compound & case & method & direction-averaged clamped-strain static permittivity & static dielectric tensor component ε11 at fixed strain, with 1 along the long axis a & strain-clamped static dielectric constant εbb & εcc(0) at fixed strain, c being the polar axis \\
\hline
La,Sc-codoped polar orthorhombic (Pca2_1) HfO2 with La on 3.12% and Sc on 3.12% of the cation sites and compensating vacancies on 1.56% of the O sites & relaxed lattice parameters and positions (zero stress), one Hf30LaScO63 SQS, no configurational averaging & LDA & 21.6 & 19.6 & 23.0 & 22.1 \\